DFT results

r2SCAN run on Zr4N2O5 [I4cm], -2% biaxial strain in the (110) plane (remark: without LO-TO splitting) finished: highest phonon wavenumber at q = 0 (without LO–TO splitting) = 794 cm⁻¹
r2SCAN run on monoclinic PdTe₅ [C2/m] finished: reflectance (589 nm) = 62.96 %, n at 589 nm = 3.360, extinction coefficient at 589 nm = 4.156, n at 193 nm = 1.509, extinction coefficient at 193 nm = 1.478
MACE-MPA-0 (machine-learned potential) run on tetragonal Ag₂CuIn [P4/mmm] finished: shear modulus (VRH average) = 21.81 GPa, E_Hill = 60.00 GPa, C11 = 97.71 GPa, C12 = 78.75 GPa, C13 = 67.45 GPa, C33 = 99.65 GPa
PET-MAD-S 1.6 (machine-learned potential) run on tetragonal Ta₂Si [I4/mcm], -1.6% uniaxial strain along [100] finished: energy relative to the unstrained structure = 3.428 meV per atom, uniaxial stress σ (positive in tension) = -4.246 GPa
HSE06 run on Ga2AlAs3 [Cmc21] finished: computed min. direct gap = 1.744 eV
optB88-vdW run on monoclinic Ru₂Ge₃ [C2/c] (remark: doubtful: the gap is so narrow that the bands may be crossed or inverted) finished: computed energy gap = 0.12 eV [observed: Ru2Ge3 (tetragonal high-temperature phase, P-4c2): band gap 0.34 eV (high-temperature phase, gap derived from resistivity, resistivity vs temperature)]
PBEsol run on trigonal YbAg₂P₂ [P3̄m1] finished: E_f = -0.47 eV atom⁻¹
vdW-DF2 run on HfSnSi2O8 [I-4m2] finished: E_f = -2.70 eV atom⁻¹